Simulation summary

With r2SCAN+DMFT at 600 K with a fixed double counting, paramagnetic, from the conductivity under 0.5 eV, we obtain for orthorhombic Co3AlSi5 (Imm2, #44) (double counting: fixed, bands: r2scan, kelvin: 600, wavelength: 5000) a ħω_p (DMFT, σ(ω) integrated from 0 to 0.5 eV) of 6.51 eV.
With r2SCAN+DMFT at 600 K with no U on the anions, paramagnetic, from the conductivity under 0.5 eV, we obtain for tetragonal ScTi2N3 (I4/mmm, #139) (double counting: following, bands: r2scan, kelvin: 600, wavelength: 633) a ħω_p (DMFT, σ(ω) integrated from 0 to 0.5 eV) of 5.62 eV.
With r2SCAN+DMFT at 600 K with no U on the anions, paramagnetic, from the conductivity under 0.5 eV, we obtain for trigonal Sr3Ti2TaO9 (P-3c1, #165) (double counting: following, bands: r2scan, kelvin: 600, wavelength: 5000) a ħω_p (DMFT, σ(ω) integrated from 0 to 0.5 eV) of 2.57 eV.
Calculations on Cr2Al4SiB2 (Cmmm) (double counting: fixed, kelvin: 600, wavelength: 633) with r2SCAN+DMFT at 600 K with a fixed double counting, paramagnetic, from the conductivity under 0.5 eV yield a ħω_p (DMFT, σ(ω) integrated from 0 to 0.5 eV) of 6.93 eV.